First-principles data

rocksalt LaN (Fm-3m) was studied in the RPA on formation and cohesion (on PBEsol's orbitals), where its ΔE_f^RPA equals -1.35 eV per atom. When LaN (Fm-3m) is measured, the formation enthalpy is -299.4 kJ/mol (298 K).
Within the RPA on formation and cohesion (on PBE's orbitals), rock-salt LaSe (Fm-3m) is found to have a ΔE_f^RPA of -2.09 eV per atom. Experiment gives it a formation enthalpy of -398.5 kJ/mol, or -2.065 eV/atom (298.15 K, derived from measured atomisation enthalpy, Knudsen effusion mass spectrometry).
BaPtIn4 (Cmcm) was studied in the RPA on formation and cohesion (on PBEsol's orbitals) (remark: from fcc In), where its ΔE_f^RPA equals -0.55 eV per atom.
Within the RPA on formation and cohesion (on PBEsol's orbitals), YVB4 (Pbam) is found to have a ΔE_f^RPA of -0.76 eV per atom and a RPA cohesive energy of 5.93 eV per atom.